Compound & Symmetry & System & Theory & Remark & Result \\
\hline
strontium aluminum oxide Sr$_{4}$Al$_{6}$O$_{13}$ & I-43m & - & r2SCAN meta-GGA & - & average volume per atom 16 A^3/atom \\
InIBr & C2 & - & r2SCAN+rVV10 & - & shear modulus G 3 GPa; elastic modulus 9 GPa \\
Hf$_{2}$PbC MAX phase & - & - & r2SCAN+rVV10 & - & average volume per atom 18 A^3/atom \\
Ge$_{2}$Sb$_{2}$S$_{5}$ & P-3m1 & - & r2SCAN+D4 & - & net magnetization 0.0 μB per atom \\
titanium nitride TiN & - & isolated Cd solute atom & r2SCAN meta-GGA & - & solution energy of Cd on the Ti site 3.17 eV; solution energy of Cd on the Ti site at saturation 3.17 eV; misfit volume of substitutional cadmium on the titanium sublattice 6.8 Å³; binding energy E$_{bind}$ of the Cd–vacancy pair (Cd on the Ti sublattice) 0.05 eV \\
ordered InAs$_{0.75}$P$_{0.25}$ & Pmm2 & Al$_{\mathrm{i}}$ & the study of a defect (r2SCAN+rVV10, against HSE06's band edges) & - & formation energy of the defect with the Fermi level at mid-gap, under growth conditions that favour it 2.07 eV; interstitial E$_{f}$ at E$_{F}$ = E$_{g}$/2 (elemental chemical potential) 1.31 eV \\
Ag$_{3}$Sn$_{2}$Ge$_{3}$P$_{6}$ & I-43m & (110) face & r2SCAN meta-GGA & perhaps lowered by a distortion & E$_{surf}$ 0.9 J/m^2 \\
Sc-Pd-Ga compound ScPdGa & Pnma & - & r2SCAN meta-GGA & - & ρ 7.10 g/cc; decomposition energy (negative if stable) -45 meV atom⁻¹; cohesive energy 4.55 eV atom⁻¹; Fermi-level density of states 0.45 per eV per atom \\
ErTiGe & P4/nmm & (001) surface & r2SCAN meta-GGA & - & E$_{surf}$ 0.9 J/m^2 \\
Y-Re-Al compound Y$_{2}$ReAl$_{3}$ & R-3m & (10-11) face & r2SCAN+rVV10 & - & E$_{vac}$ − E$_{F}$ 3.1 eV \\
beryllium zinc tin arsenide BeZnSn$_{2}$As$_{4}$ & I-4 & Co$_{\mathrm{Sn}}$ & the study of a defect (r2SCAN, against HSE06's band edges) & - & formation energy of the defect with the Fermi level at mid-gap, under growth conditions that favour it 1.40 eV; defect formation energy E$_{f}$ (most stable site, E$_{F}$ at mid-gap, growth conditions favoring the defect) 1.40 eV \\
Na$_{6}$Sr$_{18}$ScRu$_{5}$O$_{36}$ & P-3 & - & r2SCAN meta-GGA & - & ρ 5.07 g/cc; decomposition energy (negative if stable) 18 meV atom⁻¹; cohesive energy 5.14 eV atom⁻¹; Fermi-level density of states 0.39 per eV per atom \\